First-principles data

compound; symmetry; case; theory; remark; result
Ga4Al2P3Sb3; Pm; Si substitutional on Ga (next to 1 P and 3 Sb), 1 out of 8; HSE06 hybrid DFT; -; "calculated widest DOS gap near the Fermi level EF 0.586 eV; calculated energy separation between the highest filled and lowest empty states 0.000 eV"
Ti4AuAsN2 (11-20) surface; P-6m2; t_film = 6.1 Å; HSE06 hybrid DFT; doubtful: it includes the strain energy of another functional's geometry; surface energy γ 1.85 J m-2
TiAl2; I41/amd; -; SCAN; -; DOS within ~0.4 eV of EF 0.425 states/eV per atom
BaPdO3; C2/m; (010) surface, 5.6 Å film; GGA-PBEsol; -; E_vac − E_CBM 3.29 eV
ordered Ga0.75Al0.25Te0.25Se0.75; P3m1; neutral Se vacancy (site 1 of 6), periodic cell with 64 atoms; r²SCAN+D3(BJ); doubtful: the cell, or its vacuum, may be too small for this result; "calculated widest DOS gap near the Fermi level EF 0.934 eV; calculated energy separation between the highest filled and lowest empty states 0.934 eV"
Ga2MnWO8; Cmmm; neutral H interstitial, periodic cell with 24 atoms; GGA-PBEsol; -; "net spin magnetisation per cell 5 Bohr magnetons; maximum site-projected spin moment 2.416 Bohr magnetons"
Y2Ni4ZnAs3; P-4m2; neutral Ni vacancy (site 1 of 3), 30-atom cell; r2SCAN meta-GGA; -; DOS within ~0.4 eV of EF 0.507 states/eV per atom
Rh5NiIn6 (001) surface; P2/m; t_film = 13.7 Å; r2SCAN meta-GGA; -; surface energy γ 1.13 J m-2